formula; space group; theory; remark; result
FeMn2; C2/m, monoclinic; DFT-PBEsol; -; cell volume per atom 10.1 A^3/atom
Cs2ThH2S4; P-1; MACE-MPA-0 (machine-learned potential); without LO-TO splitting; highest optical phonon frequency at Γ 2515 cm⁻¹